compound & symmetry & case & method & remark & result \\
\hline
I⁺ fragment ion production via e⁻ + LaI$_{2}$(OH) → LaI(OH) + I⁺ + 2e⁻ in the gas phase & - & - & B2GP-PLYP-D3(BJ)//ωB97X-D3(BJ) & not checked against measurements; includes a large, rough spin-orbit shift & thermochemical threshold E$_{th}$(0 K) 14.22 eV \\
InGaZnO$_{4}$ & P2/m, No. 10 & point defect Ag$_{Ga}$, Ga and Zn ordered in rows, charge +1, spin 1/2, about Cs symmetry, nucleus: Zn with 4 O at 1.95 to 1.99 Å, 1.99 Å from the atom with the most spin, mean of 2 alike & DD-PBE0 on HSE06 geometries & the isotropic part lacks core polarization & isotropic hyperfine coupling constant of ⁶⁷Zn -13.9 MHz; Zn-67 anisotropic HFCC A$_{dip}$ (A∥ = A$_{iso}$ + 2A_dip) 2.17 MHz \\
BBr$_{3}$ in the solid state & - & molecular crystal, space group P63/m, 2 formula units per primitive cell & rev-vdW-DF2 & this method missed its lab check on differences between like compounds; melting and decomposition are ignored; the crystal's vibrations may need more k-points; this functional's sublimation energies depend on the pseudopotentials & decimal logarithm of the saturated vapour pressure in Pa at -100 °C -1.5; decimal logarithm of the saturated vapour pressure in Pa at -50 °C 1.8; decimal logarithm of the saturated vapour pressure in Pa at 0 °C 3.8; decimal logarithm of the saturated vapour pressure in Pa at 25 °C 4.6; temperature for a sublimation pressure of 1 Torr 230 K \\
perovskite CaTiO3 with 3 Hf for Ti in 8 formula units & - & one quasi-random cell, stress-free, space group P1, pseudocubic axes a ≤ b ≤ c & PBEsol & not checked against measurements & lattice parameter a 3.868 angstrom; unit-cell dimension b 3.877 angstrom; length of lattice vector c 3.879 angstrom; V$_{f}$.u. 58.16 Å3; avg. ∠M–X–M (X = anion linking MX₆ octahedra) 150.1 deg; largest departure of a unit-cell angle from 90° 1.6 deg \\
α-cristobalite SiO2(101) with 4.9 single silanols per nm² & - & Mo atom (in C8H19MoN2O; bonded to 2 N and O, and to O of the surface) of the adsorbed product of the step O-Mo(NtBu)2(NMe2)* + H2O → O-Mo(NtBu)2(OH)* + HNMe2 (earlier: Mo(NtBu)2(NMe2)2 binds at O-H and loses NMe2 as HNMe2), coverage 0.61 per nm² & PBEsol ΔSCF on r²SCAN+rVV10 geometries & its lab check passed, but had no case like this; its calibration, in a metal, may not carry over; the product may have lower forms; less sure for a transition metal in a compound & Mo 3d5/2 core ionization energy (relative to the vacuum level of the surface with no adsorbate, calibrated using one experimental peak) 236.39 eV \\
amorphous indium gallium zinc oxide with an atomic ratio of In:Ga:Zn = 2:1:1 & - & Zn atom (bonded to 6 O; to 4 O without the defect; 3.81 Å from the defect) at an O vacancy holding one H (charge +1; as H on metal; the missing O was bonded to 3 In and 1 Zn; nearest metals Zn at 1.9 Å, In at 2.2 Å, In at 2.4 Å, In at 2.6 Å and In at 3.5 Å) & HSE06 on r²SCAN geometries & such values missed their lab check; a learned potential made the glass & zinc-67 quadrupolar coupling C_Q 16.7 MHz \\
monoclinic HfO$_{2}$ & P2$_{1}$/c, No. 14 & point defect Au$_{Hf}$, net spin 1 μB at charge +2 and 0 μB at charge +1 & HISS & - & generalized coordinate change ΔQ, charge states +2/+1 3.25 amu^½ Å; maximum atomic displacement between charge states +2 and +1 0.14 angstrom \\
Ru & P6$_{3}$/mmc, No. 194 & freestanding 0.61-nm-diameter nanowire oriented along the [10-10] direction, 10 atoms per repeat, 300 K, current along the wire & PBEsol on rescaled r²SCAN geometries & not checked against measurements; functionals differ widely on its moments & ballistic conductance at E − E$_{F}$ = -0.2 eV 4.14 G₀; ballistic conductance at E − E$_{F}$ = -0.1 eV 3.00 G₀; ballistic conductance at E − E$_{F}$ = +0.1 eV 4.54 G₀; ballistic conductance at E − E$_{F}$ = +0.2 eV 4.09 G₀ \\
amorphous InZnO_x (In/Zn = 1/3) & - & Zn atom (bonded to 4 O at 1.87 to 2.07 Å), defect-free, quenched sample 4 & HSE06 on r²SCAN geometries & such values missed their lab check; a learned potential made the glass & zinc-67 quadrupolar coupling C_Q -23.0 MHz \\
Ir & Fm-3m & free-standing 0.84 nm diameter [100] nanowire, 15 atoms per repeat & r2SCAN & not checked against measurements; the relaxation wasn't fully converged; magnetic here, unlike the bulk, perhaps spuriously & E − E$_{bulk}$ per atom at 0 K 1.505 eV per atom; excess energy per unit nominal surface area at 0 K 3.55 J m⁻² \\
Rh(hfac)(CO)2 adsorbed on Rh(111) & - & hfac: hexafluoroacetylacetonate & rev-vdW-DF2 & this method missed its lab check on binding energies & Gibbs free energy change on adsorption (harmonic) at 200 °C and 10 Pa -1.90 eV; Gibbs free energy change on adsorption (harmonic) at 300 °C and 10 Pa -1.58 eV; Gibbs free energy change on adsorption (harmonic) at 400 °C and 10 Pa -1.26 eV \\
H2O2 adsorbed on bare Si(100), with buckled dimers (p(2×2)) & - & coverage 0.85 per nm², reacted: split into 2 × OH (on Si), 1 O-O bond opened & rev-vdW-DF2//r²SCAN+rVV10 & the same calculation in r2SCAN+rVV10 missed its lab check; other products may be lower & energy change on reactive adsorption of the gas-phase molecule (negative if exothermic) -6.47 eV \\
one In atom on a free-standing trigonal-prismatic (1H) MoSe$_{2}$ monolayer missing one Se atom from its upper face & - & - & rev-vdW-DF2 on r²SCAN+rVV10 geometries & the same calculation in r2SCAN+rVV10 missed its lab check & E$_{ads}$ at the most favorable site, referenced to the isolated atom, positive for binding 2.37 eV; ΔE$_{TS}$ for atom permeation, referenced to the gas-phase atom 3.13 eV; energy change from an adatom on the pristine sheet to the most stable site -1.31 eV; energy relative to an adatom on the pristine sheet at the transition state for passing through 4.20 eV \\
one Mn atom on free-standing graphene with a six-atom hole (one ring) whose 6 rim atoms each carry one H & - & where it lands & r²SCAN+rVV10 & - & Bader charge of Mn 0.65 e; site-projected moment of Mn (Hirshfeld scheme) 5.20 μB; total spin magnetic moment 5 μB; shortest Mn–C distance d$_{min}$ 2.28 angstrom \\
amorphous Al2O3 with 7.2 OH per nm² & - & GaCl3 adsorbed on a full inhibitor layer of (dimethylamino)trimethylsilane (bound by SiMe3(NMe2) + H* → SiC3H9* + C2H7N; 2.7 per nm²), less one molecule per cell,, 1.11 nm² cell & r²SCAN+rVV10 & one patch of a glass that a learned potential made; the slab has a lower form & shortest chlorine–hydrogen distance, from the molecule to the surface 2.18 angstrom; shortest gallium–oxygen distance, from the molecule to the surface 1.91 angstrom; height of the precursor Ga atom above the topmost heavy atom of the undisturbed layer -1.7 angstrom; net charge of the adsorbed molecule by Bader charge analysis -0.10 e \\
gas-phase DI process e⁻ + GeF$_{3}$(OH) → 2e⁻ + GeF$_{3}$⁺ + OH & - & - & PBE0-D3(BJ)//ωB97X-D3(BJ) & not checked against measurements & thermochemical threshold E$_{th}$(0 K) 14.39 eV \\
the reaction MoCl4* → MoCl3* + Cl* on Mo(110) precovered with 6.2 O per nm² & - & 1.12 nm² cell & rev-vdW-DF2 & this method missed its lab check on clean surfaces' barriers; the layer rearranges into a higher form than its reference, and a lower one may exist & transition-state energy relative to the gas-phase reactant -4.29 eV; ΔE$_{a}$,app (covered − clean), with gas-phase reference states 1.29 eV \\
D022 Al$_{3}$Ti & - & - & RPBE//rev-vdW-DF2 & not checked against measurements & ΔG$_{f}$(200 °C), harmonic approximation -0.359 eV per atom; ΔG$_{f}$(300 °C), harmonic approximation -0.353 eV per atom; ΔG$_{f}$(400 °C), harmonic approximation -0.346 eV per atom \\
amorphous Si2N2O & - & one N2 molecule, at one cell's bottleneck, in a ring of 6 Si, 5 N and 1 O atoms, centred 1.83 Å from the nearest atom of the undisturbed glass, closest contact N to N 2.33 Å, at the transition state & r²SCAN+rVV10 & a learned potential made the glass; for the intact gas, which may also react with the glass & QTAIM charge of the molecule -0.14 e; molecular bond length 1.116 angstrom; displacement of the most displaced atom of the amorphous host 0.51 angstrom; E$_{strain}$ (glass) 1.42 eV \\
LaCu$_{2}$ & P6/mmm, No. 191 & r2SCAN structure & r²SCAN + Boltzmann transport with a constant relaxation time & this method missed its lab check on Hall coefficients for a constant mean free path; the mean Hall coefficient's sign depends on the scattering that is assumed & normal Hall coefficient at 295 K (low field along a, negative for n-type conduction) -0.849 ×10⁻¹⁰ m³/C; low-field ordinary Hall coefficient R$_{H}$ at 295 K for B ∥ c -1.09 ×10⁻¹⁰ m³/C; direction-averaged initial slope dρ_H/dB of the ordinary Hall resistivity at 295 K (negative if electron-like) -0.930 ×10⁻¹⁰ m³/C \\
a free-standing (-111) film of 10 cation layers cut from monoclinic (P21/c) ZrO2 & - & bare & r²SCAN+rVV10 & not checked against measurements & longitudinal surface stress along the 6.76 Å edge of the surface cell (negative if compressive) 3.67 N/m; surface stress perpendicular to the 6.76 Å cell edge (tensile positive) 2.20 N/m; surface shear stress magnitude along the 6.76 Å cell vector 0.15 N/m \\
the gas-phase dissociative ionization e⁻ + Hacnac → CH3NHC(CH3)CHCO⁺ + CH3 + 2 e⁻ & - & parent molecule: 4-methylamino-3-penten-2-one & B2GP-PLYP-D3(BJ)//ωB97X-D3(BJ) & this method's mean absolute error is over its lab check's limit & thermochemical threshold E$_{th}$(0 K) 9.00 eV \\
Mo$_{2}$C & Pbcn, No. 60 & vacancy-assisted ruthenium migration, on Mo's site, paired with a vacancy of Mo, axes a < c < b & PBEsol on r²SCAN geometries & not checked against measurements; a lower path may be missing; activation energies built on it missed their lab check & energy barrier for migration parallel to [001] 2.85 eV; upper bound on the migration barrier within the (010) plane 2.97 eV; upper limit on the migration energy for diffusion in all three dimensions 2.97 eV; peak energy of the highest impurity–vacancy exchange step, measured from the most strongly bound impurity–vacancy pair 2.85 eV \\
gaseous Si(OH)2(OEt)2 & - & name: diethoxydihydroxysilane & binary-encounter-Bethe (BEB) theory on Hartree-Fock orbitals with an ωB97M-V threshold & not checked against measurements & total electron-impact ionization cross section Q$_{ion}$(12 eV) 0.136 Å²; total electron-impact ionization cross section Q$_{ion}$(15 eV) 1.05 Å²; total electron-impact ionization cross section Q$_{ion}$(20 eV) 4.55 Å²; total electron-impact ionization cross section Q$_{ion}$(30 eV) 10.8 Å²; total electron-impact ionization cross section Q$_{ion}$(50 eV) 16.7 Å²; total electron-impact ionization cross section Q$_{ion}$(70 eV) 18.5 Å² \\
a Si dangling bond (backed by three Si) near the interface of Si2N2O on Si(001) & - & 1.0 Å into the Si from interface 2, total charge -1, reaction: Si-H → H in one of that atom's back bonds & r²SCAN + transition-state theory with a kT/h prefactor & one path at one site in one model; a carrier stays in the bands, so the reacting atoms have another charge; the same calculation in HSE06 missed its lab check & log10 of the ZPE-corrected forward rate constant in s⁻¹ at 125 °C -7.0; log10 of the ZPE-corrected forward rate constant in s⁻¹ at 400 °C 1.3; decadic logarithm of the ZPVE-corrected rate constant of the reverse reaction in s⁻¹ at 125 °C 10.2; decadic logarithm of the ZPVE-corrected rate constant of the reverse reaction in s⁻¹ at 400 °C 11.6 \\
CaZn$_{2}$ & P6$_{3}$/mmc, No. 194 & r2SCAN structure & LAK & - & mean Fermi velocity v$_{F}$ 6.71 ×10⁵ m/s \\
surface reaction CCHCO_ads → CHC_ads + CO_ads over Co(0001) & - & - & rev-vdW-DF2 & - & length of the breaking C-C bond at the TS 1.73 angstrom; transition-state imaginary-mode wavenumber with immobile slab atoms, sign dropped 291 cm-1; total net Bader charge of the adsorbed species in the TS geometry -1.14 e; ΔZPE‡ (forward) -0.08 eV \\
fluorosilicate glass (SiOF) with 7 atomic percent fluorine (model composition Si$_{36}$F$_{8}$O$_{68}$) & - & reaction Si-O + HF → Si-F + H-O of one molecule with one Si-O bond, at one 1.62 Å bond picked as typical, with the attacked Si bonded to 4 O, and the leaving O to 2 Si at an angle of 142° to the bond & r²SCAN+rVV10 & this method missed its lab check on reaction energies; the glass is a bond-switching model & Δ$_{r}$E relative to the infinitely separated molecule and glass, negative if exoergic 0.02 eV \\
reaction Al(CH3CH(CH2)CH3)2(dmap)* → Al(CH3CH(CH2)CH3)(dmap)* + CH3CH(CH2)CH3* on Al/Ni-terminated NiAl(110) & - & dmap: 1-dimethylamino-2-propoxide & rev-vdW-DF2 & this method puts whole depositions too far uphill & ΔE of reaction with adsorbates at infinite separation -0.08 eV \\
Ge-substituted R3m InGaZnO$_{4}$ (Zn-site fraction 6.25%, dopant density 7.7×10²⁰ cm⁻³) & - & crystal with Ga and Zn in separate layers, periodic array of neutral dopants, at the undoped r2SCAN lattice, site symmetry 3m & r2SCAN & not checked against measurements & mean bond distance between the germanium atom and its first neighbours 1.801 angstrom; shortest distance from Ge to an atom in its first coordination shell 1.800 angstrom; longest Ge nearest-neighbor bond length 1.804 angstrom; magnitude of the Ge off-centring from the lattice site 0.04 angstrom; average nearest-neighbor distance of the replaced atom in the undoped crystal 1.987 angstrom \\
the gas-phase dissociation SiFBrI2⁻ → SiFI2⁻ + Br & - & - & ωB97M-V//ωB97X-D3(BJ) & not checked against measurements & ΔE of dissociation at 0 K 2.07 eV \\
hydrogen interstitial (H_i) in a-In-Ga-Zn-O with In:Ga:Zn = 3:2:1 & - & mean over sites & HSE06 & a learned potential made the glass; not checked against measurements; in r2SCAN it would probably ionise first at some sites & smallest activation energy for an elementary H jump between metal cations, charge state -1 0.78 eV \\